Computed values

MgGa4O7 (C2/c), at 300 K by DFT-r2SCAN → median mean free path of heat-carrying phonons 33 nm, median speed of heat-carrying phonons 2.8 km s⁻¹, median τ of heat-carrying phonons 11 ps